cubic Co4SrAs12 [Im-3, cubic] was studied in r2SCAN, where its bulk modulus equals 114 GPa.

monoclinic Ga2Pd8Zr [C2/m, monoclinic] was studied in r2SCAN, where its colour CIELAB (L*) equals 79, its colour CIELAB (a*) equals 0.00, its colour CIELAB (b*) equals -1 and its colour CIELAB (C*) equals 1.

Ti8In2C3N3 [P-3m1] was studied in r2SCAN (remark: metallic, and in good metals electrons carry most of the heat), where its bulk over shear modulus equals 1.37, its longitudinal sound speed equals 7.96 km/s, its transverse sound speed equals 4.84 km/s, its mean sound speed equals 5.35 km/s, its Debye temperature equals 692 K and its minimum lattice thermal conductivity equals 1.9 W/(m K).

tetragonal Ir2RhMn [I4/mmm, tetragonal] was studied in r2SCAN, where its interband ε2 (0.5 eV) equals 122, its interband ε2 (0.75 eV) equals 72, its interband ε2 (1 eV) equals 65, its interband ε2 (1.25 eV) equals 49, its interband ε2 (1.5 eV) equals 48 and its interband ε2 (2 eV) equals 35.

trigonal Cr2SeS3 [P3m1, trigonal] was studied in r²SCAN+rVV10, where its mean electron effective mass equals 3.80 electron masses.

TlFeSbF6 [P1] was studied in r²SCAN+U, where its electron density of states mass equals 0.97 m_e, its effective density of conduction states at 300 K equals 2.4e+19 per cm³, its distance to the next conduction band of its spin equals 0.39 eV, its distance to the conduction bottom of the other spin equals 0.05 eV, its hole density of states mass equals 27 m_e and its effective density of valence states at 300 K equals 3.5e+21 per cm³.

BaCrF5 [C2/c] was studied in r²SCAN+U, where its volume equals 17.5 Å³ per atom.

CuAm2(SO4)2(TeO3)2 [P-1] was studied in r2SCAN, where its electron mass (at 26° from [10−1]) equals 18 m_e and its electron mass (at 8° from [111]) equals 34 m_e.

HfPtSn [F-43m] was studied in r2SCAN, where its bulk modulus equals 153 GPa.

monoclinic TaCeSr2O6 [P21/c, monoclinic] was studied in r²SCAN+U shifted to the HSE06 gap, where its refractive index at 589 nm (nearly perpendicular to the ab plane) equals 1.98, its refractive index at 589 nm (along b) equals 1.99 and its refractive index at 589 nm (at 3° from a) equals 1.99.

triclinic PtNi3Mo [P-1, triclinic] was studied in r2SCAN, where its magnetisation equals 0.20 T and its spin polarisation at Fermi level equals -38 %.

Within r²SCAN+rVV10, triclinic C12H14Cl2N6O4 [P-1, triclinic] is found to have a calculated band gap of 2.59 eV.

Within r²SCAN+rVV10, Cs4SiS4 [P42/nmc] is found to have a nearest neighbours (Si–S) of 2.14 Å and a nearest neighbours (Cs–S) of 3.46 Å.

Within r2SCAN, K3MnN3 [C2/m] is found to have a nearest neighbours (Mn–N) of 1.66 Å and a nearest neighbours (K–N) of 2.65 Å.

trigonal Mn2ZnK3F9 [P-3m1, trigonal] was studied in r²SCAN+U, where its Neel temperature equals 36 K, its mean field temperature equals 68 K, its Curie Weiss temperature equals -78 K, its magnon bandwidth equals 6.8 meV, its fastest magnon speed equals 2.5 km/s and its slowest magnon speed equals 1.8 km/s.

tetragonal Pt2DyGe2 [P4/nmm, tetragonal] was studied in r2SCAN, where its mean Bader basin volume (Dy) equals 16.8 Å³, its mean Bader basin volume (Pt) equals 22.5 Å³ and its mean Bader basin volume (Ge) equals 15.0 Å³.